Computed values

Cu2V [#139] | r2SCAN | mean Bader basin volume (V) 11.2 Å³ | mean Bader basin volume (Cu) 12.8 Å³
Nb2HfAs [#63] | r2SCAN | mean Bader basin volume (Hf) 16.4 Å³ | mean Bader basin volume (Nb) 18.5 Å³ | mean Bader basin volume (As) 20.0 Å³
Zr4CN [I41md] | r2SCAN | mean Bader basin volume (Zr) 17.8 Å³ | mean Bader basin volume (C) 16.0 Å³ | mean Bader basin volume (N) 12.8 Å³
ZrMnGa5 [P4/mmm] | r2SCAN | mean Bader basin volume (Zr) 15.0 Å³ | mean Bader basin volume (Mn) 12.5 Å³ | mean Bader basin volume (Ga) 17.8 Å³